compound; symmetry; system; method; result
Hf3Fe4In; C2/m, no. 12; -; DFT-PBEsol; D(E) averaged from about 0.4 eV below to about 0.4 eV above E_F 1.077 states/eV per atom
tetragonal BaWO4; -; neutral vacant W site (Va(W)), 24-atom cell; DFT (r2SCAN); "total spin moment per cell 6 Bohr magnetons; maximum atom-resolved spin moment 1.383 Bohr magnetons"
MnRhP; Pnma, no. 62; (010)-oriented surface, 3.6 Å film; DFT (r2SCAN); "D(E) averaged from about 0.2 eV below to about 0.2 eV above E_F 0.391 states/eV per atom; spin polarization around the Fermi energy 22.27 %; maximum atom-resolved spin moment 4.166 Bohr magnetons"
TiVWMn; F-43m, no. 216; Cr at the Mn position (Cr(Mn)), 1 in 8; DFT (r2SCAN); "unit cell dimension a 6.042 Å; average bond length at the dopant site (8 nearest neighbors) 2.633 Å; relative change in volume per atom 0.335 %"